DFT results

| Formula | Symmetry | Case | Theory | Remark | Result |
|---|---|---|---|---|---|
| rhombohedral SnZnSe2 | #160 | - | GLLB-SC | - | reciprocal of the direction-averaged inverse hole effective mass 0.479 m0 |
| trigonal Al4TeSe2S | #156 | - | PBEsol+D3(BJ) | - | reciprocal of the direction-averaged inverse hole effective mass 0.305 m0 |
| SeBr | Aea2 | +1.6% biaxial strain in the (010) plane | rev-vdW-DF2 | - | reciprocal of the direction-averaged inverse hole effective mass 1.639 m0; strain-induced change in total energy 1.253 meV/atom; direction-averaged in-plane stress σip (positive for tension) 0.544 GPa |
| YAlO3 | R32 | - | AM05 | doubtful | reciprocal of the direction-averaged inverse hole effective mass 1.971 m0 |
| Mo3S4Se2 | - | freestanding sheet | PBEsol | - | reciprocal of the direction-averaged inverse hole effective mass 0.615 m0 |
| monoclinic ordered W0.5Mo0.5O3 | #11 | - | r²SCAN+rVV10 | - | reciprocal of the direction-averaged inverse hole effective mass 1.675 m0 |
| monoclinic In2GeHfO7 | #8 | - | PBEsol | doubtful | reciprocal of the direction-averaged inverse hole effective mass 2.165 m0 |
| thortveitite-type indium germanate | - | at p = 6 GPa | PBEsol | doubtful | reciprocal of the direction-averaged inverse hole effective mass 1.763 m0 |